First-principles data

Within r2SCAN+rVV10, CdI2-type NiO2 is found to have a lattice constant a of 2.779 Å, a lattice constant c of 4.300 Å, a density of 5.236 g/cm³, a mean distance to the nearest neighbour of 1.861 Å and a mean distance from Ni to its 6 nearest neighbours of 1.861 Å.
GaAlFe6B [P-6] was studied in DFT-PBEsol, where its density of states within about 0.4 eV of the Fermi level equals 0.749 states/eV per atom, its spin polarisation near the Fermi level equals -30.18 %, its largest spin moment on one atom equals 2.229 μB, its magnetocrystalline anisotropy (positive for an easy axis) equals -0.069 meV/atom, its magnetocrystalline anisotropy per volume (positive for an easy axis) equals -1.004 MJ/m³ and its orbital moment of the most magnetic element equals 0.055 μB.
Within DFT-r2SCAN, a Lu atom occupying an Y lattice site (next to 6 S) in Y6Se2S3 [C2/m] (1-in-18 replacement) is found to have a lattice constant a of 6.785 Å, a lattice constant b of 3.919 Å, a lattice constant c of 19.57 Å, a mean distance from the doped site to its 6 nearest neighbours of 2.709 Å and a change in volume per atom of -0.522 %.
A (11-20) slab of In5NP3As [R3m] (4.1-Å-thick slab) was studied in DFT-HSE06, where its ionization potential equals 5.88 eV.